{"compound": "Tl3Sc3NpSe8", "space_group": "R-3m, No. 166", "method": "r²SCAN+rVV10", "distance to the next valence band of its spin [eV]": 0.56}
{"compound": "Fe8Ge2B3", "space_group": "Pmmn, No. 59", "method": "DFT-r2SCAN", "shear modulus [GPa]": 101, "Young's modulus [GPa]": 257, "Poisson ratio": 0.27, "density [g/cm³]": 7.68, "hydrostatic bulk modulus [GPa]": 184, "universal anisotropy index": 0.17}
{"compound": "ScGe2TaO8", "space_group": "I-4m2, No. 119", "method": "DFT-r2SCAN", "elastic constant (C11) [GPa]": 382, "elastic constant (C12) [GPa]": 93.5, "elastic constant (C13) [GPa]": 149, "elastic constant (C33) [GPa]": 475, "elastic constant (C44) [GPa]": 92.4, "elastic constant (C66) [GPa]": 45.6}
{"compound": "C32H24N2O8Rh2", "space_group": "C2/m, No. 12", "method": "r²SCAN+rVV10", "mean Bader charge (N) [e]": -1.27, "mean Bader charge (H) [e]": 0.07, "mean Bader charge (Rh) [e]": 1.10, "mean Bader charge (C) [e]": 0.25, "mean Bader charge (O) [e]": -1.17}
{"compound": "Cu2Au6Al", "space_group": "P42/mnm, No. 136", "method": "DFT-r2SCAN", "plasma frequency [eV]": 6.60, "rms Fermi velocity [×10⁵ m/s]": 9.52, "resistivity times mean free path [×10⁻¹⁶ Ω m²]": 11.3, "lowest plasma frequency [eV]": 6.17, "highest plasma frequency [eV]": 7.40, "resistivity times mean free path along best axis [×10⁻¹⁶ Ω m²]": 9.32}
{"compound": "Ti2TaMn3", "space_group": "P4/mmm, No. 123", "method": "DFT-r2SCAN", "sizes of spin moments (with spin-orbit coupling, Ti) [μB]": 0.54, "sizes of spin moments (with spin-orbit coupling, Ta) [μB]": 0.17, "net spin moment (with spin-orbit coupling) [μB per formula unit]": 2.02}
{"compound": "CsRbTlCl3", "space_group": "P21/m, No. 11", "method": "DFT-r2SCAN", "r2SCAN gap without the coupling [eV]": 3.77}
{"compound": "Tl3Mg2PaS6", "space_group": "C2/m, No. 12", "method": "DFT-r2SCAN", "mean Bader basin volume (Tl) [Å³]": 28.7, "mean Bader basin volume (Mg) [Å³]": 6.0, "mean Bader basin volume (Pa) [Å³]": 18.5, "mean Bader basin volume (S) [Å³]": 29.1}
{"compound": "AgAlS2", "space_group": "R3m, No. 160", "method": "DFT-r2SCAN", "electron mass (in the ab plane) [m_e]": 0.31, "electron mass (along c) [m_e]": 0.17}
{"compound": "HfRuRhIn", "space_group": "F-43m, No. 216", "method": "DFT-r2SCAN", "states at Fermi level with spin-orbit coupling [per eV per atom]": 0.10}
{"compound": "Ba6RhPdIn", "space_group": "P312, No. 149", "method": "DFT-r2SCAN", "plasma frequency [eV]": 1.41, "rms Fermi velocity [×10⁵ m/s]": 2.81, "resistivity times mean free path [×10⁻¹⁶ Ω m²]": 72.9, "lowest plasma frequency [eV]": 1.36, "highest plasma frequency [eV]": 1.50, "resistivity times mean free path along best axis [×10⁻¹⁶ Ω m²]": 66.0}
{"compound": "Li3RhF6", "space_group": "R-3, No. 148", "method": "DFT-r2SCAN", "bulk modulus [GPa]": 57}
{"compound": "CaNi2Zn9", "space_group": "I41/amd, No. 141", "method": "DFT-r2SCAN", "mean Bader charge (Ca) [e]": 1.41, "mean Bader charge (Ni) [e]": -0.47, "mean Bader charge (Zn) [e]": -0.05}
{"compound": "C8H4Br3N", "space_group": "P21/c, No. 14", "method": "r²SCAN + SOC", "r2SCAN gap with the coupling [eV]": 3.15}
{"compound": "Mn4SiAsP2", "space_group": "Pmm2, No. 25", "method": "DFT-r2SCAN", "elastic constant (C11) [GPa]": 145, "elastic constant (C12) [GPa]": 52.1, "elastic constant (C13) [GPa]": 41.3, "elastic constant (C22) [GPa]": 179, "elastic constant (C23) [GPa]": 56.0, "elastic constant (C33) [GPa]": 156}
{"compound": "CaRhAs", "space_group": "P-62m", "method": "DFT-r2SCAN", "unscreened plasma energy of free electrons [eV]": 3.80, "least unscreened plasma energy over polarisations [eV]": 1.00, "lowest plasmon [eV]": 14.97, "sunlight absorbed by an opaque piece [%]": 47, "daylight through a 10 nm film [%]": 37, "width of hyperbolic range [eV]": 0.59}